Computed values

When a Zn atom (bonded to 4 O; 2.02 Å from the defect) at an O vacancy (charge +2; the missing O was bonded to 1 Ga and 2 Zn; nearest metals Zn at 2.0 Å, Ga at 2.4 Å, Zn at 2.7 Å, Zn at 2.8 Å and Ga at 3.3 Å) in non-crystalline In–Ga–Zn oxide with [In]:[Ga]:[Zn] = 2:1:3 is calculated with r2SCAN meta-GGA (remark: such values missed their lab check; a learned potential made the glass; includes a lasting rearrangement of the glass), the ⁶⁷Zn NQCC (C_Q) is 26.5 MHz and the EFG asymmetry parameter η is 0.36. We ran HSE06 on r2SCAN geometries on a Zn atom (bonded to 4 O; 3.26 Å from the defect) at interstitial H (charge -1; as H on metal; nearest metals Zn at 1.8 Å, In at 2.0 Å, Zn at 2.8 Å, Zn at 3.0 Å and In at 3.0 Å) in a-InZnO (In:Zn = 1:2) (remark: such values missed their lab check; a learned potential made the glass; usually not the lowest form at this charge) and found that its ⁶⁷Zn NQCC (C_Q) is 23.5 MHz.